DFT results

With PBEsol, we obtain for cubic zinc-blende Zn0.67Mg0.33O with Zr substituted on 4.17% of the cation sites and 4.17% of the cation sites left vacant for charge compensation (relaxed lattice parameters and positions (zero stress), one Zn28Mg16Zr2O48 SQS, no configurational averaging) (remark: the same calculation in HSE06 missed its lab check) a calculated band gap E_g (counting any defect levels) of 1.2 eV.
Calculations on Be at the Al position in AlN2Ti (I4_1/amd, no. 141) (ordered phase of the alloy) with RPBE on r2SCAN geometries (remark: not checked against measurements) yield a solution energy of Be relative to bulk Be and bulk Al of 0.73 eV.
With HISS, we obtain for V_O near the HfO2/GaAs(001) interface (Ga-terminated GaAs) (0.4 Å into the amorphous HfO2 from interface 2, the lower cation-terminated (001) face of GaAs against HfO2, at a site bonded to 2 Ga + 1 Hf, Fermi level at the VBM of GaAs, against O2 molecules) (remark: one site in one model; not checked against measurements) a formation energy (q = +1) of 4.35 eV, a formation energy (q = 0) of 4.33 eV, a formation energy (q = -1) of 6.41 eV and a formation energy (q = -2) of 8.33 eV.
With r2SCAN+rVV10, we obtain for the reaction Zn-O-H* + Sn(NMe2)4 → Zn-O-Sn(NMe2)3* + HNMe2 (next cycle's ligand exchange; following O-H* + ZnMe2 → O-ZnMe* + CH4 and then O-ZnMe* + H2O → O-Zn(OH)* + CH4; the grafted Zn is bonded to one O and one OH of the surface) on hydroxylated α-cristobalite SiO2(101) (single silanols, 4.9 OH/nm²) (computational cell spanning 1.63 nm^2) a highest occupied level of the slab relative to the vacuum level before the reaction of -7.45 eV, a pre-reaction slab LUMO (vs. vacuum) of -1.85 eV and a change in outward electric dipole moment per cell on forming the activated complex from the unreacted surface of 0.59 e Å.
Calculations on gaseous W(CO)5(NH3)⁻ (doublet, in loosely held pieces, anion of: amminepentacarbonyltungsten) with ωB97X-D3(BJ) yield a shortest W–C interatomic distance of 1.948 Å and a W–N distance of 3.500 Å.
Calculations on a single Cl atom on a freestanding 1H-WSe2 monolayer with one Se vacancy in the top surface (resting site of an atom coming from above) with r2SCAN+rVV10 yield a highest harmonic wavenumber of the guest with the sheet frozen of 266 cm⁻¹, a 2nd largest harmonic wavenumber from the guest-only partial Hessian (sheet frozen) of 217 cm⁻¹ and a 3rd highest harmonic vibrational frequency of the guest (sheet fixed) of 191 cm⁻¹.
Calculations on Na on Sc's site in ScAl (Pm-3m) with r2SCAN (remark: not checked against measurements) yield a solution energy of Na relative to bulk Na and bulk Sc of 1.51 eV.
Calculations on a Zn atom (bonded to 4 O; 3.89 Å from the defect) at an O vacancy (charge 0; the missing O was bonded to 2 Ga and 1 Zn; nearest metals Ga at 1.5 Å, Ga at 1.6 Å, Zn at 1.6 Å, Zn at 3.7 Å and Ga at 3.8 Å) in a-GaZnO (Ga:Zn = 2:1) with HSE06 on r2SCAN geometries (remark: such values missed their lab check; a learned potential made the glass) yield a C_Q(⁶⁷Zn) of 37.1 MHz.
Calculations on an O atom (bonded to 2 In and 2 Zn; 3.43 Å from the defect) at an O vacancy (charge +2; the missing O was bonded to 2 In and 1 Zn; nearest metals In at 2.1 Å, Zn at 2.2 Å, In at 2.3 Å, Zn at 2.6 Å and Zn at 3.2 Å) in a-InZnO (In:Zn = 1:2) with r2SCAN (remark: such values missed their lab check; a learned potential made the glass) yield a ¹⁷O QCC (C_Q) of 1.05 MHz and an electric-field-gradient (EFG) asymmetry η of 0.85.
Calculations on the aqueous cleavage of the Si-N bond of SiF3-NHSi(NH2)3 (a cluster model of silicon nitride) by HF2⁻ (3 further explicit waters, etchant at 1 mol/L, associative path) with LC-ωPBE-D3(BJ)/SMD//B3LYP-D4 (remark: this method missed its lab check) yield a G_rel of the 3rd intermediate (adduct, T = 25 °C, zero at isolated reactants) of -84.8 kJ mol⁻¹, a Gibbs free energy of the fourth transition state (Si-N bond cleavage) relative to the separated reactants at 25 °C of -38.2 kJ mol⁻¹ and a ΔG_PC relative to isolated reactants (T = 25 °C) of -76.1 kJ mol⁻¹.
With HSE06, we obtain for Sn on As's site in luzonite Ga3AlAs4 (P-43m) (an ordered alloy) a d_NN(Sn–Ga) at q = +1 of 2.59 Å, a Sn off-site displacement, q = +1 of 0.06 Å, a d_NN(Sn–Ga) at q = 0 of 2.56 Å and a Sn off-site displacement, q = 0 of 0.09 Å.
Calculations on a bilayer of boron phosphide on MoSSe (S-Mo-Se from the bottom) in AbA Bc stacking (sites lettered from the bottom, anions in capitals, strained to a common lattice) with rev-vdW-DF2 (remark: not checked against measurements; sensitive to the choice of valence shells) yield an interlayer gap Δz between the interfacial atomic planes of 3.348 Å.
With HSE06 (relaxed in HSE06), we obtain for a-InGaZnO (In:Ga:Zn = 1:1:2) with one O atom replaced by Cl (on the O site with neighbors Zn (1.93 Å), Zn (2.01 Å), In (2.08 Å) and Zn (2.11 Å) in the pristine host) (remark: a learned potential made the glass; not checked against measurements; one site in one model; one of its charges may have a lower form; the ion has left its site, so it's more like an interstitial near a neutral vacancy; includes a lasting rearrangement of the glass) a (+1/−1) CTL below the CBM of -0.36 eV.
With PBEsol + harmonic transition-state theory on rescaled r2SCAN geometries and vibrations, we obtain for S_{i} migration in Si2Ti (Fddd, no. 70) (along [001], the direction of fastest diffusion (a ≤ b ≤ c), at the energy minimum S displaces one Si atom and sits on its lattice site) (remark: not checked against measurements; the lowest interstitial has a host atom off its site, which may take a high barrier to reach; most of the impurity would be trapped at vacancies, so a measured diffusivity would be lower) a base-10 logarithm of the diffusivity D (m²/s) at 400 °C of -14.3, a base-10 logarithm of the diffusivity D (m²/s) at 800 °C of -11.6 and a log₁₀[D₀/(m² s⁻¹)] at 400 °C of -6.9.
With r2SCAN molecular dynamics, we obtain for a knocked-on nitrogen atom in GaN (P6_3mc, no. 186) (wurtzite phase, 15.7 eV PKA bonded to 4 Ga, 192 atoms, T = 0 K, launched ~3° off [11-20] and 38° off the vector to a bonded neighbor, aimed to miss the N atom 3.2 Å ahead by 0.2 Å, one MD run) a recoil atom displacement after 293.84 fs of 2.35 Å.
Calculations on Si-Si bond cleavage in Si(SiH3)3-SiH3 (a cluster model of silicon) by OH⁻ in aqueous solution (microsolvated by 3 extra waters, 1 mol/L etchant, associative route) with LC-ωPBE-D3(BJ)/SMD//B3LYP-D4 (remark: this method missed its lab check; no saddle was found, so a constrained structure stands in for it; in ωB97M-V/SMD it lies below a neighboring minimum, so is no barrier from that side) yield a Gibbs free energy of TS2 (Si–Si bond cleavage) relative to the separated reactants at 25 °C of 60.1 kJ mol⁻¹.